DFT results

With r2SCAN+rVV10, we obtain for RuO4 adsorbed on a full inhibitor layer of pyridine (bound by pyridine → pyridine*; 2.5 per nm²), less one molecule per cell, on bare ruthenium(0001) (1.57 nm² supercell) a shortest distance from the molecule's O to the surface's Ru of 1.95 Å, a height of the precursor's Ru above the undisturbed layer's top heavy atom of 0.5 Å and a net Bader charge of the adsorbed molecule of -1.47 e.